tetragonal BaMoO4 by HSE06@PBE -> computed band gap 5.9 eV; vs observed: optical gap 4.3 eV (scheelite, powder, solid-state synthesis at 900 C, crystallite size 154 nm, UV-Vis absorption)